Calculated properties

Q: What does r2SCAN meta-GGA give for ordered CaSe0.5S0.5 (R-3m, #166) (at a temperature of 300 K)?
A: The median MFP of heat-carrying phonons is 27 nm, the v_median of heat-carrying phonons is 2.6 km/s and the median τ of heat-carrying phonons is 10 ps.

Q: What does r2SCAN meta-GGA give for BiSrF7 (P2_1/m, #11) (at a temperature of 300 K)?
A: The median MFP of heat-carrying phonons is 1.8 nm, the v_median of heat-carrying phonons is 1.5 km/s and the median τ of heat-carrying phonons is 1.3 ps.

Task: estimate the r²SCAN+rVV10 result for HgCs2Se2 (Pbam, #55) (at a temperature of 300 K).
Answer: median MFP of heat-carrying phonons 8.9 nm, v_median of heat-carrying phonons 1.0 km/s and median τ of heat-carrying phonons 8.5 ps

Q: What does r²SCAN+rVV10 give for ordered W0.5Mo0.5Se2 (P-6m2, #187) (at a temperature of 600 K)?
A: The median MFP of heat-carrying phonons is 64 nm, the v_median of heat-carrying phonons is 2.7 km/s and the median τ of heat-carrying phonons is 20 ps.

Task: estimate the r²SCAN+rVV10 result for Ga2TeSeS (Cc) (at 600 K).
Answer: median MFP of heat-carrying phonons 32 nm, v_median of heat-carrying phonons 1.8 km/s and median τ of heat-carrying phonons 16 ps

Task: estimate the r2SCAN meta-GGA result for antipolar orthorhombic ZrO2 (at a temperature of 600 K).
Answer: median MFP of heat-carrying phonons 17 nm, v_median of heat-carrying phonons 3.8 km/s and median τ of heat-carrying phonons 4.2 ps

Task: estimate the r2SCAN meta-GGA result for CrGaPtO6 (P4_2nm, #102) (at a temperature of 300 K).
Answer: median MFP of heat-carrying phonons 84 nm, v_median of heat-carrying phonons 3.7 km/s and median τ of heat-carrying phonons 19 ps

Q: What does r²SCAN+rVV10 give for BiSb3Te6 (Cm, #8) (at a temperature of 300 K)?
A: The median MFP of heat-carrying phonons is 25 nm, the v_median of heat-carrying phonons is 1.4 km/s and the median τ of heat-carrying phonons is 17 ps.